Calculated properties

Formula & Space group & Theory & Remark & Mixing enthalpy with respect to R-3c NaNO$_{3}$ and R-3c LiNO$_{3}$ [meV atom⁻¹] \\
\hline
NaLiN$_{2}$O$_{6}$ & R-3 & PBEsol+D3 & doubtful: it includes the strain energy of another functional's geometry & -1.316 \\